IrCoAl<sub>2</sub> (P4/mmm, no. 123), (110) surface, 4.1 Å film
functional: r²SCAN
E<sub>vac</sub> − E<sub>F</sub>: 4.78 eV

AuO (P2<sub>1</sub>/c, no. 14), (110) surface, 14.0 Å film
functional: HSE
remark: doubtful: it includes the strain energy of another functional's geometry
specific surface energy: 1.11 J/m2

scheelite-type lutetium orthovanadate, (101) surface, 4.5 Å film
functional: r2SCAN+D3(BJ)-ATM
E<sub>vac</sub> − E<sub>VBM</sub>: 7.33 eV

Y<sub>6</sub>PdBi<sub>2</sub> (P-62m, no. 189)
functional: PET-MAD-S 1.6 (machine-learned potential)
lowest optical-branch frequency at the BZ center (negative for an imaginary mode): 55.46 1/cm

AgBiF<sub>4</sub> (I4<sub>1</sub>md, no. 109), (110) surface, 10.8 Å film
functional: HSE
computed min. direct gap: 4.706 eV

SrMg<sub>2</sub>H<sub>6</sub> (P4/mmm, no. 123), neutral magnesium vacancy (VMg), 72-atom cell
functional: r²SCAN
average displacement of first-nearest-neighbor atoms away from the defect site: 0.034 Å
maximum host-atom displacement: 0.398 Å

Hf<sub>5</sub>ZnSb<sub>3</sub> (P6<sub>3</sub>/mcm, no. 193), neutral hafnium vacancy (VHf) (7-fold site), 36-atom cell
functional: optPBE-vdW
D(E) averaged from about 0.4 eV below to about 0.4 eV above E<sub>F</sub>: 0.518 states/eV per atom

L12 Ni3Ge (Pm-3m), Cu substituting for Ge, 1 in 8
functional: GGA-PBEsol
D(E) averaged from about 0.4 eV below to about 0.4 eV above E<sub>F</sub>: 0.949 states/eV per atom
DOS spin polarization near E<sub>F</sub>: -8.56 %
net spin magnetisation per cell: 1.784 μ_B
highest spin magnetic moment among all atomic sites: 0.088 μ_B

CrAu5 (Cmmm), neutral O interstitial, 24-atom cell
functional: r²SCAN
D(E) averaged from about 0.4 eV below to about 0.4 eV above E<sub>F</sub>: 0.357 states/eV per atom
DOS spin polarization near E<sub>F</sub>: -7.44 %
net spin magnetisation per cell: 0.625 μ_B
highest spin magnetic moment among all atomic sites: 3.948 μ_B

MoCo<sub>3</sub>Si<sub>5</sub> (P3m1, no. 156), (11-20) surface, 5.7 Å film
functional: HSE
remark: doubtful: it includes the strain energy of another functional's geometry
specific surface energy: 2.26 J/m2

Ta<sub>3</sub>Mo<sub>2</sub> (I4/mmm, no. 139)
functional: GGA-PBEsol
lowest optical-branch frequency at the BZ center (negative for an imaginary mode): 70.89 1/cm

ZrCoSi (Pnma), (100) surface, 16.0 Å film
functional: HSE
remark: doubtful: it includes the strain energy of another functional's geometry
specific surface energy: 2.43 J/m2

AgNbS3 (Cmcm)
functional: LDA
D(E) averaged from about 0.4 eV below to about 0.4 eV above E<sub>F</sub>: 0.108 states/eV per atom

La<sub>6</sub>GeBi<sub>2</sub>Te<sub>3</sub> (C2/m, no. 12), neutral bismuth self-interstitial (Bi<sub>i</sub>), 36-atom cell
functional: GGA-PBEsol
D(E) averaged from about 0.4 eV below to about 0.4 eV above E<sub>F</sub>: 0.421 states/eV per atom

SrPd<sub>2</sub>GaSi (P4/nmm, no. 129)
functional: GGA-PBEsol
atomic volume: 18.7 Å^3/atom

Y<sub>2</sub>Au<sub>3</sub>Al<sub>4</sub>Sn (C222, no. 21)
functional: HSE
D(E) averaged from about 0.4 eV below to about 0.4 eV above E<sub>F</sub>: 0.255 states/eV per atom

Ga<sub>6</sub>P<sub>2</sub>AsSb<sub>3</sub> (P3m1, no. 156), antimony-site germanium (GeSb) (site 2 of 3), 1 in 9
functional: TPSS
remark: doubtful: it includes the strain energy of another functional's geometry
energy of substitution: 0.18 eV

rock-salt indium nitride, indium-site selenium (SeIn), 1 in 16
functional: GGA-PBEsol
D(E) averaged from about 0.4 eV below to about 0.4 eV above E<sub>F</sub>: 0.094 states/eV per atom

Zr2Co6B (Fm-3m), Ni substituting for Co, 1 in 24
functional: r2SCAN+rVV10
remark: doubtful: it includes the strain energy of another functional's geometry
energy of substitution: -0.26 eV

ordered Sr<sub>3.5</sub>Ca<sub>0.5</sub>NiS<sub>6</sub> (R32, no. 155)
functional: GGA-PBEsol
electron band mass: 0.65 m0

Mg<sub>2</sub>IrAl<sub>3</sub> (R-3m, no. 166), iridium-site silver (AgIr), 1 in 8
functional: HSE
energy of substitution: 2.41 eV

VRu<sub>4</sub>Ge<sub>3</sub> (I4/mmm, no. 139), (100) surface, 4.2 Å film
functional: r²SCAN
D(E) averaged from about 0.2 eV below to about 0.2 eV above E<sub>F</sub>: 0.789 states/eV per atom
highest spin magnetic moment among all atomic sites: 0.000 μ_B

YSiTe<sub>3</sub> (P-31m, no. 162)
functional: optB88-vdW
hole eff. mass (directional harmonic avg.): 0.349 m0

scandium niobate (Cmmm, no. 65)
functional: AM05
hole eff. mass (directional harmonic avg.): 1.990 m0